First-principles data

LAK on r²SCAN geometries gives an O atom (bonded to 2 Ga and 1 Zn; 3.57 Å from the defect) at interstitial H (charge -1; as a hydroxyl; nearest metals Ga at 2.5 Å, Ga at 2.5 Å, Ga at 2.6 Å, Ga at 3.0 Å and Ga at 3.1 Å) in a-GaZnO (Ga:Zn = 2:1) (remark: such values missed their lab check; a learned potential made the glass; metals trap two of the electrons; includes a lasting rearrangement of the glass) a ¹⁷O quadrupole coupling C_Q (eQV_zz/h) of 5.07 MHz.
HSE06 on r²SCAN geometries gives an O atom (bonded to 3 In; 2.81 Å from the defect) at an O vacancy holding one H (charge -1; as H on metal; the missing O was bonded to 3 In; nearest metals In at 2.0 Å, In at 2.1 Å, In at 2.3 Å, In at 3.1 Å and In at 3.3 Å) in a-InGaZnO (In:Ga:Zn = 4:1:1) (remark: such values missed their lab check; a learned potential made the glass; metals trap two of the electrons, and in HSE06 such forms are almost never as stable as charge +1; includes a lasting rearrangement of the glass) a ¹⁷O quadrupole coupling C_Q (eQV_zz/h) of 4.95 MHz.
HSE06 on r²SCAN geometries predicts that an O atom (bonded to 3 In and 1 Ga; to 2 In and 1 Ga without the defect; 3.63 Å from the defect) at interstitial H (charge -1; as H on metal; nearest metals In at 1.8 Å, In at 2.2 Å, Zn at 2.8 Å, In at 3.2 Å and Ga at 3.4 Å) in a-InGaZnO (In:Ga:Zn = 3:2:1) (remark: such values missed their lab check; a learned potential made the glass; usually not the lowest form at this charge) has a ¹⁷O quadrupole coupling C_Q (eQV_zz/h) of -3.45 MHz.
LAK on r²SCAN geometries predicts that an O atom (bonded to 2 In and 2 Ga; 2.64 Å from the defect) at an O vacancy holding one H (charge +1; as H on metal; the missing O was bonded to 3 Ga; nearest metals Ga at 1.9 Å, Ga at 2.3 Å, Ga at 2.7 Å, Ga at 2.9 Å and Ga at 2.9 Å) in a-InGaO (In:Ga = 1:2) (remark: such values missed their lab check; a learned potential made the glass) has a ¹⁷O quadrupole coupling C_Q (eQV_zz/h) of -1.42 MHz.
LAK on r²SCAN geometries gives an O atom (bonded to 1 In and 2 Ga; 2.98 Å from the defect) at an O vacancy (charge +2; the missing O was bonded to 2 In and 2 Ga; nearest metals Ga at 2.2 Å, In at 2.4 Å, In at 2.5 Å, Ga at 3.0 Å and Ga at 3.3 Å) in amorphous In-Ga-Zn oxide (In:Ga:Zn = 2:3:1) (remark: such values missed their lab check; a learned potential made the glass) a ¹⁷O quadrupole coupling C_Q (eQV_zz/h) of 5.79 MHz.
HSE06 on r²SCAN geometries gives an O atom (bonded to 1 In and 2 Zn; 3.04 Å from the defect) at an O vacancy (charge +2; the missing O was bonded to 2 In and 2 Zn; nearest metals Zn at 2.1 Å, In at 2.3 Å, In at 2.3 Å, Zn at 2.4 Å and Zn at 3.5 Å) in a-InGaZnO (In:Ga:Zn = 2:1:3) (remark: such values missed their lab check; a learned potential made the glass) a ¹⁷O quadrupole coupling C_Q (eQV_zz/h) of 5.23 MHz.
LAK on r²SCAN geometries gives an O atom (bonded to 2 Ga at 1.82 Å) in a-InGaO (In:Ga = 1:5) (quenched structure 4, no defects) (remark: such values missed their lab check; a learned potential made the glass) a ¹⁷O quadrupole coupling C_Q (eQV_zz/h) of -5.96 MHz.
HSE06 on r²SCAN geometries predicts that an O atom (bonded to 2 In, 1 Ga and 1 Zn; 3.13 Å from the defect) at an O vacancy holding two H (charge 0; as two H on metals; the missing O was bonded to 1 In and 2 Ga; nearest metals Ga at 2.0 Å, Ga at 2.2 Å, In at 2.7 Å, In at 3.4 Å and In at 3.6 Å) in amorphous In-Ga-Zn oxide (In:Ga:Zn = 3:1:1) (remark: such values missed their lab check; a learned potential made the glass) has a ¹⁷O quadrupole coupling C_Q (eQV_zz/h) of 2.74 MHz.
r²SCAN with semicore states gives an O atom (bonded to 4 Zn at 1.96 to 2.16 Å) in a-InZnO (In:Zn = 1:5) (quenched structure 4, no defects) (remark: such values missed their lab check; a learned potential made the glass) a ¹⁷O quadrupole coupling C_Q (eQV_zz/h) of 2.27 MHz.
LAK on r²SCAN geometries predicts that an O atom (bonded to 3 Ga; 2.84 Å from the defect) at an O vacancy (charge 0; the missing O was bonded to 2 Ga and 1 Zn; nearest metals Zn at 1.5 Å, Ga at 1.9 Å, Ga at 2.4 Å, Ga at 2.9 Å and Zn at 3.2 Å) in amorphous Ga-Zn oxide (Ga:Zn = 1:2) (remark: such values missed their lab check; a learned potential made the glass; includes a lasting rearrangement of the glass) has a ¹⁷O quadrupole coupling C_Q (eQV_zz/h) of 5.89 MHz.
HSE06 on r²SCAN geometries gives an O atom (bonded to 3 In and 1 Ga; 3.32 Å from the defect) at an O vacancy holding one H (charge -1; as H on metal; the missing O was bonded to 4 In; nearest metals In at 1.7 Å, In at 1.9 Å, In at 2.6 Å, In at 2.6 Å and In at 4.0 Å) in a-InGaZnO (In:Ga:Zn = 10:1:1) (remark: such values missed their lab check; a learned potential made the glass; it may ionize in a larger cell; metals trap two of the electrons, and in HSE06 such forms are almost never as stable as charge +1) a ¹⁷O quadrupole coupling C_Q (eQV_zz/h) of 1.59 MHz.
r²SCAN with semicore states predicts that an O atom (bonded to 1 In and 2 Ga at 1.89 to 2.17 Å) in a-InGaO (In:Ga = 1:1) (quenched structure 8, no defects) (remark: such values missed their lab check; a learned potential made the glass; the sign means little, as η is near 1) has a ¹⁷O quadrupole coupling C_Q (eQV_zz/h) of -4.33 MHz.